We ran DD-RSH-CAM with spin-orbit coupling on tetragonal Rb₂SbBrCl₄ (space group I4mm, #107) and found that its calculated Eg^dir − Eg (DD-RSH-CAM) is 0.32 eV.
When monoclinic Sn₃Se₂Br₂ (space group C2/m, #12) is calculated with DD-RSH-CAM with spin-orbit coupling, the calculated Eg^dir − Eg (DD-RSH-CAM) is 0.36 eV.
We ran DD-RSH-CAM with spin-orbit coupling on Sr2PCl (space group R-3m) and found that its calculated Eg^dir − Eg (DD-RSH-CAM) is 0.18 eV.
We ran DD-RSH-CAM with spin-orbit coupling on orthorhombic barium thiosilicate (space group Pnma, #62) and found that its calculated Eg^dir − Eg (DD-RSH-CAM) is 0.00 eV.
When rhombohedral Fr₃AlCl₆ (space group R3̄c, #167) is calculated with DD-RSH-CAM with spin-orbit coupling, the calculated Eg^dir − Eg (DD-RSH-CAM) is 0.00 eV.
We ran DD-RSH-CAM with spin-orbit coupling on cubic cesium lead bromide and found that its calculated Eg^dir − Eg (DD-RSH-CAM) is 0.00 eV.
We ran DD-RSH-CAM with spin-orbit coupling on tetragonal Ba₂ZnN₂ (space group I4/mmm, #139) and found that its calculated Eg^dir − Eg (DD-RSH-CAM) is 0.11 eV.
When trigonal Tl₂SiCl₆ (space group P3̄m1, #164) is calculated with DD-RSH-CAM with spin-orbit coupling, the calculated Eg^dir − Eg (DD-RSH-CAM) is 0.61 eV.
We ran DD-RSH-CAM on hexagonal calcium chloride (space group P6̄2m, #189) and found that its calculated Eg^dir − Eg (DD-RSH-CAM) is 0.06 eV.
We ran DD-RSH-CAM with spin-orbit coupling on RbYMgF6 (space group F-43m) and found that its calculated Eg^dir − Eg (DD-RSH-CAM) is 0.00 eV.
We ran DD-RSH-CAM with spin-orbit coupling on cubic potassium bromide (space group Pm3̄m, #221) and found that its calculated Eg^dir − Eg (DD-RSH-CAM) is 0.17 eV.